Simulation summary

formula  space group  system  theory  remark  vacuum work function [eV]
Ti3MoCo2  Fmm2  (110) surface, 4.3 Å film  DFT (LDA)  -  3.6
Co-Al compound CoAl$_{7}$  P2/m  (110) face, 12.1 Å slab  DFT (LDA)  -  4.1
γ-TiCu(110)  -  6.6 Å slab  DFT-PBE  -  4.2
platinum telluride (PtTe)  R$\bar{3}$m  isolated sheet, 3-layer  DFT-r2SCAN  -  4.7
Ni-Al compound Ni$_{3}$Al$_{4}$  C2/m  (001) face, 9.1 Å slab  DFT-PBEsol  -  4.5
titanium niobium silicide (TiNbSi$_{4}$)  F222  (110) face, 8.4 Å slab  DFT-PBE  -  4.2
sodium lithium indium antimonide (Na$_{2}$Li$_{4}$InSb)  R$\bar{3}$m  (10$\bar{1}$0) face, 6.9 Å slab  DFT-PBE  -  2.7
ordered Hf$_{0.5}$Ti$_{0.5}$C(110)  P4/mmm  6.7 Å slab  DFT-r2SCAN  -  4.0
Nb2WMo2  C2/m  (100) surface, 13.0 Å film  DFT-PBEsol  -  3.8
ordered Zr$_{0.5}$Ti$_{0.5}$N(110)  P4/mmm  4.4 Å slab  DFT (LDA)  -  2.8
Al2SeS  -  I substituting for Se in a sheet, 1 in 9  DFT-PBE  doubtful  4.3
PdSeS(010)  P2$_{1}$/c  11.5 Å slab  DFT-PBE  -  4.7